Formula	Space group	System	Theory	Remark	Result	observed
cesium silver bismuth chloride double perovskite	Fm-3m	under biaxial strain of -1.2% in the (111) plane	r2SCAN	-	hole mass (harmonic mean over directions) 0.428 m_e; energy relative to the unstrained cell 1.278 meV/atom; mean in-plane stress, positive in tension -0.468 GPa	-
BaSrTi2O6	Fm-3m	-	r2SCAN	doubtful	hole mass (harmonic mean over directions) 1.170 m_e	-
CdMnTe2	Cm	under biaxial strain of -0.75% in the (001) plane	PBEsol	doubtful	hole mass (harmonic mean over directions) 0.331 m_e	-
CsAu (cesium auride)	Pm-3m	-2.25% axial strain along [111] at fixed cross-section	PBEsol	-	hole mass (harmonic mean over directions) 0.096 m_e	-
KAlMo2O8	P-3m1	+2.4% biaxial strain in the (0001) plane	PBE	doubtful	hole mass (harmonic mean over directions) 3.042 m_e	-
ordered Hf0.5Ti0.5O2	Pnc2	under biaxial strain of +1.2% in the (001) plane	LAK	-	hole mass (harmonic mean over directions) 1.570 m_e	-
K2TeOF4	Cmcm	P = 4.5 GPa	r2SCAN	doubtful	hole mass (harmonic mean over directions) 5.899 m_e	-
Bi2FeAlO6	R3	+2% uniaxial strain along [0001]	PBE	doubtful	hole mass (harmonic mean over directions) 5.340 m_e	-
scheelite-type silver perrhenate	-	-	WC	doubtful	hole mass (harmonic mean over directions) 2.026 m_e	-
PbHfO3 (lead hafnate)	I4/m	under biaxial strain of +2% in the (001) plane	PBEsol	-	hole mass (harmonic mean over directions) 1.139 m_e; energy relative to the unstrained cell 1.631 meV/atom; mean in-plane stress, positive in tension 1.068 GPa	-
Li2GeS3 (lithium metathiogermanate)	Cmc2_1	-	rSCAN	-	hole mass (harmonic mean over directions) 0.718 m_e	-
MgIn2H8	P-3m1	-	r²SCAN+rVV10	-	hole mass (harmonic mean over directions) 1.143 m_e	-
ordered In0.6Ga0.4P	I-4m2	-	LDA	-	hole mass (harmonic mean over directions) 0.164 m_e	-
zinc-blende ZnS	F-43m	under biaxial strain of +1.6% in the (001) plane	PBEsol	-	hole mass (harmonic mean over directions) 0.349 m_e; energy relative to the unstrained cell 2.582 meV/atom; mean in-plane stress, positive in tension 1.422 GPa	unstrained ZnS (zincblende, F-43m): hole mass = 0.59 m_e (300 K)
CaZrO3	Pnma	-	LDA	-	hole mass (harmonic mean over directions) 0.828 m_e	-
Be3ZnO4	Amm2	+2.25% axial strain along [010] at fixed cross-section	PBEsol	-	hole mass (harmonic mean over directions) 1.289 m_e	-
TiSi3O8	C2/m	-	revTPSS	-	hole mass (harmonic mean over directions) 1.418 m_e	-
Pb3ZnS4	R-3m	-	PBE	-	hole mass (harmonic mean over directions) 0.191 m_e	-
TlAg3Se2	C2/m	-	WC	-	hole mass (harmonic mean over directions) 0.239 m_e	-
In2AlN3	P3m1	-1% biaxial strain in the (0001) plane	PBE	doubtful: the gap is so narrow that the bands may be inverted	hole mass (harmonic mean over directions) 0.193 m_e	-
LaBiAl2O6	P4/nbm	-	PBEsol+D3	-	hole mass (harmonic mean over directions) 1.003 m_e	-
alpha-quartz GeO2	P3221	-	PBE	doubtful	hole mass (harmonic mean over directions) 4.342 m_e	-
InGa2Al2As5	Cm	-1% uniaxial strain along [010]	PBEsol	-	hole mass (harmonic mean over directions) 0.095 m_e; energy relative to the unstrained cell 0.755 meV/atom; uniaxial stress, positive in tension -0.998 GPa	-
Cu4In3AlO8	P2/m	-	SCAN	doubtful	hole mass (harmonic mean over directions) 3.220 m_e	-